First-principles data

Q: What does HSE give for a neutral missing Cl atom (4-fold site) in potassium magnesium chloride (P4/mbm) (40-atom cell, from the pure elements) (remark: doubtful: it includes the strain energy of another functional's geometry)?
A: The ΔE<sub>f</sub> is 4.52 eV.

Q: What does HSE give for NbPt6Ga (P4/mmm)?
A: The density of states N(E) averaged over approximately E<sub>F</sub> ± 0.4 eV is 0.235 states/eV per atom.